Simulation summary

r2SCAN+rVV10 gives Zn_6 on single-layer WSe2 (unreacted with the surface) (remark: this method missed its lab check; a larger cell may hold a lower, longer shape) an energy of the heaped or upright form less the flat-lying form of 0.26 eV.

PBEsol on r2SCAN+rVV10 geometries predicts that (001)-oriented polar orthorhombic Hf0.5Zr0.5O2 (space group Pca2_1) between short-circuited (110)-oriented platinum electrodes (8 cation planes thick, ordered alloy, fcc Pt strained to fit the film, abrupt single-domain model, polarization counted from cubic fluorite, polarized from bottom to top, with one O vacancy in the outermost layer at the bottom interface, one per 79 Å², neutral cell) (remark: not checked against measurements; the electrode is strained by up to 5.7%; an electrode reconstructed) has a vacancy formation energy (relative to O2 at 0 K, uncorrected) of 2.51 eV.

r2SCAN-D4//ωB97X-D3(BJ) predicts that the gas-phase dissociative electron attachment e⁻ + Sn(OAc) → Sn + OAc⁻ (remark: not checked against measurements; an atom's spin-orbit lowering may be too small) has a thermochemical threshold energy at 0 K of 0.97 eV.

r2SCAN+rVV10 gives the reaction SnCl4(g) + H* → SnCl3* + HCl(g) (exchange with a surface group; the two bonds swap partners) at a surface Si atom on hydrogen-terminated Si(110) surface (1.25 nm² supercell) (remark: not checked against measurements) an activation barrier (from the adsorbed state) of 1.81 eV, a transition-state energy (relative to the separated reactants) of 1.49 eV, a reverse barrier (from the adsorbed products) of 1.79 eV and an overall barrier (largest rise from any state to a later one, desorption included) of 1.81 eV.

LAK + defect scattering theory predicts that interstitial Pt in NiSi2 in Fm-3m (remark: not checked against measurements; the real crystal may never be dilute in its defects) has a residual resistivity in the dilute limit of 25.3 μΩ cm per at.%.

HSE06 gives carbon replacing oxygen (C_O) in beta-gallium oxide in C2/m, #12 (at the O site with 3 Ga neighbors (average distance 1.87 Å), spin moment 0 μB in the 0 charge state and 1 μB in the -1 charge state) (remark: such values missed their lab check) a relaxation energy (charge 0, from the geometry of charge -1) of 1.70 eV.

r2SCAN-D4//ωB97X-D3(BJ) gives the gas-phase dissociative electron attachment e⁻ + SiMe(NEt2) → Si(NEt2) + CH3⁻ (remark: not checked against measurements) a thermochemical threshold energy at 0 K of 2.94 eV.

r²SCAN predicts that polar o-HfO2 with 3.12% of the cations replaced by Mg and 1.56% of the O sites left vacant as compensation ((111) layer biaxially strained by +3%, one Hf31MgO63 quasirandom cell, no configurational averaging) (remark: not checked against measurements) has a lattice constant a of 5.326 Å, a lattice constant b of 5.093 Å and a lattice constant c of 5.111 Å.

LAK on r2SCAN geometries gives an O atom (bonded to 2 In and 1 Ga at 1.82 to 2.10 Å) in amorphous In-Ga oxide (In:Ga = 3:1) (defect-free, quenched sample 2) (remark: such values missed their lab check; a learned potential made the glass) a quadrupole coupling C_Q of ¹⁷O of 4.39 MHz.

r²SCAN gives gallium nitride in P63mc, #186 (hexagonal wurtzite, uniaxial [0001] tension superimposed on a constant hydrostatic tensile preload of 2 GPa, other stresses relaxed, stress and strain zeroed after preloading) a distance between the Ga-N neighbours that the load stretches most (at 0% tensile strain) of 1.962 Å, a distance between the Ga-N neighbours that the load stretches most (at 1% tensile strain) of 1.973 Å, a distance between the Ga-N neighbours that the load stretches most (at 2.5% tensile strain) of 1.992 Å, a distance between the Ga-N neighbours that the load stretches most (at 5% tensile strain) of 2.029 Å, a distance between the Ga-N neighbours that the load stretches most (at 7.5% tensile strain) of 2.072 Å and a distance between the Ga-N neighbours that the load stretches most (at 10% tensile strain) of 2.130 Å.

r2SCAN+rVV10 predicts that the reaction SiH4 → SiH3* + H* (dissociative adsorption) on Ru(0001) surface, no adsorbates or surface termination groups (1.01 nm² supercell) (remark: not checked against measurements; other bonds change too) has a reaction energy (from the separated reactants to the product) of -3.46 eV.

PBEsol on rescaled r2SCAN geometries gives titanium monosilicide in Pnma, #62 (remark: not checked against measurements) a bulk ballistic conductance per area at 300 K (along [010]) of 0.263 ×10¹⁵ S/m².